trigonal PtHf2SSe5 (P3m1) by PBEsol (remark: doubtful: the gap is so narrow that the bands may be inverted) => hole effective mass (harmonic mean over directions) 0.948 m_e
tetragonal ordered ZnSn0.5Si0.5N2 (I-4) by r2SCAN+D3(BJ) => hole effective mass (harmonic mean over directions) 1.155 m_e
cubic BeO2 (Pa-3) by LMBJ (remark: doubtful) => hole effective mass (harmonic mean over directions) 1.332 m_e
orthorhombic ordered FrBr0.75I0.25 (Cmmm) by GAM (remark: doubtful) => hole effective mass (harmonic mean over directions) 1.862 m_e
trigonal Sn3HfS7Se (P3m1) by r2SCAN+rVV10 => hole effective mass (harmonic mean over directions) 0.549 m_e
LaGaTe2 (Pmc21) by PBEsol => hole effective mass (harmonic mean over directions) 0.305 m_e, isotropic shear modulus μ (Hill approximation) 34.49 GPa, Young's modulus (Voigt–Reuss–Hill average) 85.51 GPa, highest zone-center phonon frequency of the computed cell 184.0 cm⁻¹, Poisson's ratio (Hill) 0.240, aggregate compressional wave velocity V_P 3.843 km/s
Sr2CaSe3 (P-3m1) by WC => hole effective mass (harmonic mean over directions) 0.403 m_e
monoclinic ordered Cs1.5K0.5LiP (Pm) by SOGGA11 => hole effective mass (harmonic mean over directions) 2.183 m_e
triclinic Hg4Mg2Te3Se3 (P1) by r²SCAN => hole effective mass (harmonic mean over directions) 0.139 m_e, highest zone-center phonon frequency of the computed cell 286.3 cm⁻¹, mixing energy relative to MgHg2Te3 and MgHg2Se3 in the Imm2 structure 22.38 meV atom⁻¹
LiFeSn2O6 (R3) by PBEsol (remark: not the ground state) => hole effective mass (harmonic mean over directions) 1.850 m_e, isotropic shear modulus μ (Hill approximation) 60.99 GPa, Young's modulus (Voigt–Reuss–Hill average) 159.2 GPa, single-crystal elastic constant C11 253.7 GPa, single-crystal elastic constant C12 110.9 GPa, single-crystal elastic constant C13 75.58 GPa
Al3As2Sb (Imm2) by r²SCAN (remark: doubtful) => hole effective mass (harmonic mean over directions) 0.255 m_e
triclinic ordered Cs0.75Rb0.25AsH (P1) by TASK => hole effective mass (harmonic mean over directions) 0.856 m_e
orthorhombic Al5N2P2As (Imm2) by PBEsol (remark: doubtful) => hole effective mass (harmonic mean over directions) 0.484 m_e
monoclinic In3ScSr2O8 (Cm) by r²SCAN (remark: doubtful) => hole effective mass (harmonic mean over directions) 3.107 m_e
rhombohedral OsKF6 (R-3m) by r2SCAN+D3(BJ) => hole effective mass (harmonic mean over directions) 5.638 m_e, largest atomic spin magnetic moment 1.670 μB
monoclinic ZnCsSbBr4Cl2 (C2) by r2SCAN+D3(BJ) => hole effective mass (harmonic mean over directions) 5.176 m_e, highest zone-center phonon frequency of the computed cell 234.7 cm⁻¹, mixing energy relative to CsZnSbCl6 and CsZnSbBr6 in the P312 structure -2.537 meV atom⁻¹